Computed values

Calculations on MoO2F/Mo(321) with RPBE//rev-vdW-DF2 (remark: the same calculation in rev-vdW-DF2 missed its lab check) yield a binding energy to the surface (negative if bound) of -4.69 eV and a formation energy w.r.t. Mo(s) + HF(g) + H2O(g) + H2(g) of -3.32 eV.
Calculations on the reaction MoOF4 → MoOF3* + F* at a full inhibitor layer of acetic acid (bound by AcOH + OH* → C2H3O2* + H2O; 3.4 per nm²) on amorphous SiO2 surface with an OH density of 4.1 nm⁻² (slab cell with a surface area of 1.45 nm²) with HSE06-D3(BJ)//r²SCAN+rVV10 (remark: not checked against measurements; one patch of a glass that a learned potential made; the slab has a lower form) yield an energy of the transition state with respect to the separated reactants of 0.58 eV, a transition-state energy relative to the adsorbed state of 1.58 eV, a transition-state energy difference between the inhibited and uninhibited surfaces (inhibited − uninhibited, each at its best site) of 0.75 eV and an energy of the adsorbed products relative to the separated reactants of 0.43 eV.
With harmonic transition-state theory on r²SCAN+rVV10//rev-vdW-DF2, we obtain for the dissociation step *CNH2 → *NH2 + *C on the (110) facet of RhAl terminated by both Al and Rh (remark: the same calculation in rev-vdW-DF2 missed its lab check on barriers) a log10 k_fwd (s⁻¹) at 200 °C of -4.6, a log10 k_fwd (s⁻¹) at 300 °C of -1.5, a log10 k_fwd (s⁻¹) at 400 °C of 0.7 and a log10 of the reverse rate coefficient in s⁻¹ per surface site at 300 °C, for unit coverages of the reacting species of 6.1.
With r²SCAN+rVV10, we obtain for Co_2/θ-TaN(0001):NH (1 ML, on the next N sites) (adsorption only, no surface reaction) (remark: this method missed its lab check; rests on an intact structure that is metastable against reacting with the surface; the program warned about an electronic state; the slab's magnetism may be an artefact; an idealized termination) an energy of the heaped or upright form less the flat-lying form of -0.37 eV.
Calculations on an interstitial H2 molecule in amorphous InGaZnO4 of low density (4.75 g/cm³) (mean over sites beside voids) with r²SCAN + transition-state theory (remark: a learned potential made the glass; not checked against measurements) yield a log10 k, k in s⁻¹, for the lowest-barrier conversion H2 → one H on metal + one hydroxyl, charge state 0, 100 °C of 7.1, a log10 k, k in s⁻¹, for the lowest-barrier conversion H2 → one H on metal + one hydroxyl, charge state 0, 250 °C of 8.3 and a log10 k, k in s⁻¹, for the lowest-barrier conversion H2 → one H on metal + one hydroxyl, charge state 0, 400 °C of 9.0.
Calculations on the reaction Ru(tmm)(CO)3 → Ru(tmm)(CO)2* + CO* (Ru(tmm)(CO)3 = tricarbonyl(trimethylenemethane)ruthenium) at a full inhibitor layer of butylphosphonic acid (bound by BuPO3H2 → PC4H10O3* + ½ H2; 5.7 per nm²), less one molecule per cell, on clean Ru(0001) (slab cell with a surface area of 1.57 nm²) with rev-vdW-DF2//r²SCAN+rVV10 (remark: not checked against measurements; from a constrained structure, not a true saddle; the inhibitors move aside, over an unknown barrier; the reference layer relaxed to a lower form) yield an energy of the transition state with respect to the separated reactants of 3.30 eV, a transition-state energy relative to the adsorbed state of 3.66 eV and a transition-state energy difference between the inhibited and uninhibited surfaces (inhibited − uninhibited, each at its best site) of 6.64 eV.
Calculations on gaseous Rh(acac)(CO) (acac: acetylacetonate) with r²SCAN-D4//ωB97X-D3(BJ) yield a singlet–triplet gap (E_T − E_S) of 41.9 kJ/mol.
Calculations on Al_Cu in Cu(100) (site depth 3.6 Å) with RPBE on rescaled rev-vdW-DF2 geometries (remark: the same calculation in rev-vdW-DF2 missed its lab check on pure metals) yield an E_sub (Al replacing Cu, solid Al and Cu as references) of -0.69 eV and a segregation energy E_seg with respect to the same type of site at a depth of 5.4 Å (negative if this site is favoured) of 0.00 eV.
With PBEsol on HSE06 geometries, we obtain for the (B_{Si}–V_{N}) defect complex in beta-Si3N4 (charge +1, spin 1/2, on the N site with 3 Si at a mean 1.73 Å, about Cs symmetry, nucleus: B with 3 N at 1.47 to 1.50 Å, part of the defect, 3.67 Å from the atom with the most spin) (remark: this charge is never the stable one) an a_iso(¹¹B) of -0.07 MHz, an axial part b of the boron-11 hyperfine tensor (where A∥ = a + 2b) of 0.62 MHz, a C_Q(¹¹B) of 3.09 MHz and a local spin population from Voronoi analysis of 0.017 electrons.
With r²SCAN-D4//ωB97X-D3(BJ), we obtain for the gas-phase EI fragmentation pathway InBr3(C2H4) + e⁻ → InBr2(C2H4) + Br⁺ + 2e⁻ (remark: not checked against measurements) a minimum energy thermochemically required for the reaction at 0 K of 15.09 eV.
Calculations on gaseous Ti(NMe2)4(NCMe) (NCMe: acetonitrile) with PBE0-D3(BJ) yield a dipole moment μ of 3.29 D, a HOMO level of -5.85 eV, a calculated E_gap (HOMO-LUMO) of 5.35 eV, a vibrational zero-point energy of 979.3 kJ/mol, a S°(298 K) of 708 J/(mol K) and a harmonic ν̃ of the most intense IR band of 990 cm⁻¹.
With r²SCAN+rVV10, we obtain for the reaction PH3(g) → PH2* + H* (dissociative adsorption) at two top atoms that surface each other across a trough (bare Si and bare Si) on hydrogen-passivated silicon (110) surface outside the reaction site (lateral cell area of 1.25 nm²) (remark: not checked against measurements) a binding energy before reaction (negative if bound) of -0.97 eV and a reaction energy with the separated reactants as the zero of energy, to the product of -2.50 eV.